PBEsol gives a (10-10) thin film of zinc metal (about 11 Å thick, with In for the outermost Zn) a DOS near EF (about ±0.2 eV) of 0.346 states/eV per atom. PBE predicts that a (110)-oriented surface of La2CuSi [P4/mmm, No. 123] (5.1 Å film) has a DOS near EF (about ±0.2 eV) of 1.034 states/eV per atom. PBEsol gives a (11-20)-oriented surface of molybdenum monophosphide [P-6m2, No. 187] (8.0 Å film) a DOS near EF (about ±0.2 eV) of 0.923 states/eV per atom. LDA predicts that TaNbN2 [P-6m2, No. 187] has a DOS near EF (about ±0.2 eV) of 0.084 states/eV per atom, a VRH shear modulus G of 248.2 GPa, a Hill Young's modulus EH of 607.5 GPa, a C11 of 656.8 GPa, a C12 of 234.7 GPa and a C13 of 166.2 GPa. LDA predicts that a (010) thin film of TaMo (about 9 Å thick ({110} on the underlying cubic axes), with Nb for the outermost Ta) has a DOS near EF (about ±0.2 eV) of 0.856 states/eV per atom. r2SCAN gives In2Ga2P3Bi [Cm, No. 8] (remark: doubtful) a DOS near EF (about ±0.2 eV) of 0.046 states/eV per atom. LDA predicts that a (110)-oriented surface of CoRh [P4/mmm, No. 123] (5.6 Å film) has a DOS near EF (about ±0.2 eV) of 1.848 states/eV per atom, a spin polarization ratio near the Fermi energy of -22.04 % and a largest single-site spin moment (m_max) of 1.776 μB. r2SCAN gives a (001)-oriented surface of MoAlB MAB phase [Cmcm, No. 63] (4.6 Å film) a DOS near EF (about ±0.2 eV) of 0.615 states/eV per atom. PBE predicts that a (010)-oriented surface of HfZrN2 [C2/m, No. 12] (4.8 Å film) has a DOS near EF (about ±0.2 eV) of 0.662 states/eV per atom. PW91 gives hcp Pb [P63/mmc] a DOS near EF (about ±0.2 eV) of 0.573 states/eV per atom and an average band velocity magnitude at EF of 10.38 10⁵ m/s. r2SCAN predicts that a (001)-oriented surface of PdSn [Pnma, No. 62] (12.6 Å film) has a DOS near EF (about ±0.2 eV) of 0.445 states/eV per atom. PBEsol predicts that a (0001)-oriented surface of 2H-metallic silver (14.4 Å film) has a DOS near EF (about ±0.2 eV) of 0.306 states/eV per atom. r2SCAN gives the (001) surface of PtCu2Al2 [C2/m] (13.4 Å film) a DOS near EF (about ±0.2 eV) of 0.262 states/eV per atom. r2SCAN predicts that a (10-10)-oriented surface of CaGa2 [P6_3/mmc, No. 194] (3.8 Å film) has a DOS near EF (about ±0.2 eV) of 0.600 states/eV per atom. WC+SOC predicts that W2MoSi6 [C2/m] has a DOS near EF (about ±0.2 eV) of 0.090 states/eV per atom. LDA predicts that NbSnS4 [P2/m] has a DOS near EF (about ±0.2 eV) of 0.439 states/eV per atom. PBE+D3(BJ) predicts that a sheet of NbWS3Se [C2/m] (1 layer) has a DOS near EF (about ±0.2 eV) of 0.565 states/eV per atom. LDA (VWN) predicts that NiSi2 [Fm-3m] has a DOS near EF (about ±0.2 eV) of 0.303 states/eV per atom and an average band velocity magnitude at EF of 6.956 10⁵ m/s. LDA predicts that a (0001) thin film of tantalum digermanide (about 9 Å thick) has a DOS near EF (about ±0.2 eV) of 0.633 states/eV per atom. PBEsol gives a (100)-oriented surface of monoclinic cobalt monogermanide [C2/m, No. 12] (17.1 Å film) a DOS near EF (about ±0.2 eV) of 0.676 states/eV per atom. PBE predicts that VFeCoSi [F-43m, No. 216] has a DOS near EF (about ±0.2 eV) of 0.496 states/eV per atom, an average band velocity magnitude at EF of 1.983 10⁵ m/s, a spin polarization ratio near the Fermi energy of 83.60 % and a largest single-site spin moment (m_max) of 1.067 μB. rev-vdW-DF2 gives the (11-20) surface of TaNbC [P3m1] (7.8 Å film) a DOS near EF (about ±0.2 eV) of 0.610 states/eV per atom. PBEsol gives a (110)-oriented surface of HfTiN [Pmn2_1, No. 31] (8.0 Å film) a DOS near EF (about ±0.2 eV) of 1.040 states/eV per atom. LDA predicts that a (010)-oriented surface of B27 titanium monosilicide (7.2 Å film) has a DOS near EF (about ±0.2 eV) of 0.692 states/eV per atom.